DFT results

DFT (PBE) run on α-cristobalite-like CO2 in P41212, (100) surface, 8.2 Å film finished: surface energy = -0.75 J/m2
DFT (PBEsol) run on In(0001) surface in P63/mmc, 13.8 Å film (remark: doubtful: it includes the strain energy of another functional's geometry) finished: surface energy = 0.46 J/m2 [observed: In (I4/mmm): mean surface energy = 0.63 J/m² (generally measured just below melting point)]
DFT (PBEsol) run on Pb4SnSe4Te in R3m, (11-20) surface, 6.5 Å film finished: surface energy = 0.49 J/m2
WC run on MgCdZnTe3(11-20) surface in P3m1, 9.1 Å film (remark: doubtful: it includes the strain energy of another functional's geometry) finished: surface energy = 0.31 J/m2
DFT (PBE) run on epsilon-Cu3Sn(100) surface in Pmmn, 8.5 Å film (remark: doubtful: it includes the strain energy of another functional's geometry) finished: surface energy = 0.76 J/m2
EAM (force field) run on PtAl(110) surface in P4/mmm, 6.8 Å film finished: surface energy = 1.51 J/m2
DFT (PBE) run on Y2Si3N4O3 in P-421m, (100) surface, 11.4 Å film (remark: doubtful: it includes the strain energy of another functional's geometry) finished: surface energy = 2.43 J/m2
revTPSS run on Ga2AlSbAs2(100) surface in Imm2, 8.3 Å film (remark: doubtful: it includes the strain energy of another functional's geometry) finished: surface energy = 0.57 J/m2
DFT (PBEsol) run on VW2Si6(010) surface in C2/m, 6.7 Å film finished: surface energy = 2.50 J/m2
PET-MAD-S 1.6 (machine-learned potential) run on Rb2CaH4 in I4/mmm, (001) surface, 14.6 Å film finished: surface energy = 0.18 J/m2
DFT (PBE) run on TaP(11-20) surface in P-6m2, 6.6 Å film finished: surface energy = 2.48 J/m2
DFT (PBE) run on GeSiC(010) surface in C2/m, 3.4 Å film finished: surface energy = 0.88 J/m2
DFT (LDA) run on C54-TiSi2(001) surface, 4.3 Å film (remark: doubtful: it includes the strain energy of another functional's geometry) finished: surface energy = 2.17 J/m2
DFT (r2SCAN) run on ZrRuP in Pnma, (010) surface, 3.9 Å film (remark: doubtful: it includes the strain energy of another functional's geometry) finished: surface energy = 2.29 J/m2
DFT (PBE) run on La2OS2 in Pnma, (010) surface, 4.1 Å film finished: surface energy = 0.52 J/m2
DFT (PBE) run on NbTiO4(100) surface in Cmmm, 6.6 Å film (remark: doubtful: it includes the strain energy of another functional's geometry) finished: surface energy = 0.42 J/m2
DFT (PBE) run on η-AuSn4 in Ccce, (001) surface, 6.6 Å film finished: surface energy = 0.40 J/m2
DFT (LDA) run on AgAl(10-11) surface in R-3m, 7.7 Å film (remark: doubtful: it includes the strain energy of another functional's geometry) finished: surface energy = 1.11 J/m2
SevenNet-0 (machine-learned potential) run on Ni2InSb(100) surface in Pmn21, 5.8 Å film finished: surface energy = 0.86 J/m2
DFT (LDA) run on HfNbC2 in P4/mmm, (110) surface, 4.5 Å film (remark: doubtful: it includes the strain energy of another functional's geometry) finished: surface energy = 2.12 J/m2
DFT (PBEsol) run on L12 Fe3Ni(111) surface in Pm-3m, 4.0 Å film finished: surface energy = 2.52 J/m2
DFT (PBE) run on NaLaTi2O6(100) surface in I-42m, 5.5 Å film finished: surface energy = 0.72 J/m2
MACE-MPA-0 (machine-learned potential) run on TiN(001) surface, 4.2 Å film finished: surface energy = 1.44 J/m2
DFT (r2SCAN) run on TaPt3 in Pmmn, (100) surface, 4.6 Å film finished: surface energy = 1.94 J/m2
DFT (PBEsol) run on PtCuSn2 in P-3m1, (11-20) surface, 4.1 Å film finished: surface energy = 0.98 J/m2
DFT (PBE) run on GaAlS3(100) surface in C2/m, 7.6 Å film finished: surface energy = 0.14 J/m2
DFT (r2SCAN) run on Fe2CoNiB2(110) surface in Fmm2, 5.3 Å film (remark: doubtful: it includes the strain energy of another functional's geometry) finished: surface energy = 2.50 J/m2
DFT (PBEsol) run on rock-salt LuBi(001) surface in Fm-3m, 18.4 Å film finished: surface energy = 0.59 J/m2
WC run on InAlPAs(11-20) surface in R3m, 4.1 Å film (remark: doubtful: it includes the strain energy of another functional's geometry) finished: surface energy = 0.65 J/m2
Vashishta (force field) run on SiO2 in Cc, (010) surface, 13.2 Å film finished: surface energy = 0.21 J/m2 [observed: SiO2 (amorphous): mean surface energy = 0.27 J/m² (surface enthalpy)]
PET-OMat-S (machine-learned potential) run on pyrite-type NiS2(001) surface, 11.0 Å film finished: surface energy = 0.23 J/m2
MACE-MPA-0 (machine-learned potential) run on TaTi(110) surface in Pm-3m, 11.6 Å film finished: surface energy = 1.77 J/m2